Computed values

- PtAu (space group P4/nmm), 2 + 2 superlattice: WC+SOC DOS near E$_{F}$ (about ±0.4 eV) 0.781 states/eV per atom
- ordered PtAl$_{0.25}$Ga$_{0.75}$ (space group Im$\bar{3}$m, #229): DFT (LDA) DOS near E$_{F}$ (about ±0.4 eV) 0.422 states/eV per atom
- Y3NiAg2 (space group C2/m): r2SCAN+rVV10 DOS near E$_{F}$ (about ±0.4 eV) 0.654 states/eV per atom
- CuAuSn (space group P42/mmc): DFT (LDA) DOS near E$_{F}$ (about ±0.4 eV) 0.385 states/eV per atom
- YSc$_{3}$Ge$_{4}$ (space group Cm, #8): DFT (r2SCAN) DOS near E$_{F}$ (about ±0.4 eV) 0.479 states/eV per atom, max. Γ phonon freq. (computed cell) 252.3 cm-1, mixing enthalpy with respect to Cmcm ScGe and Cmcm YGe 25.79 meV/atom
- La$_{2}$Ir$_{2}$Pd (space group C2/m, #12): hybrid DFT (HSE06) DOS near E$_{F}$ (about ±0.4 eV) 0.433 states/eV per atom
- Co$_{2}$PtNiAlSi (space group I2$_{1}$2$_{1}$2$_{1}$, #24), -1% biaxial strain in the (100) plane: SG4 DOS near E$_{F}$ (about ±0.4 eV) 0.979 states/eV per atom, strain energy per atom 2.259 meV/atom, mean in-plane stress (negative in compression) -2.665 GPa
- Cu$_{2}$SnSTe$_{2}$ (space group Cmc2$_{1}$, #36): vdW-DF-cx DOS near E$_{F}$ (about ±0.4 eV) 0.316 states/eV per atom
- Ta$_{2}$W$_{2}$Cu (space group I4/mmm, #139): DFT (PBEsol) DOS near E$_{F}$ (about ±0.4 eV) 0.657 states/eV per atom, max. Γ phonon freq. (computed cell) 212.3 cm-1
- TaSnS$_{2}$Se$_{2}$ (space group C2/m, #12): rVV10 DOS near E$_{F}$ (about ±0.4 eV) 0.355 states/eV per atom
- Mn$_{8}$C$_{3}$N (space group C2/m, #12): hybrid DFT (HSE06) (remark: doubtful) DOS near E$_{F}$ (about ±0.4 eV) 0.293 states/eV per atom, spin polarization P close to the Fermi level -22.80 %, largest atomic spin magnetic moment 3.408 Bohr magnetons, mixing enthalpy with respect to Pnnm Mn$_{2}$N and Pnnm Mn$_{2}$C 50.67 meV/atom
- Mg$_{2}$PtGaO$_{6}$ (space group R3, #146): DFT (LDA) DOS near E$_{F}$ (about ±0.4 eV) 0.422 states/eV per atom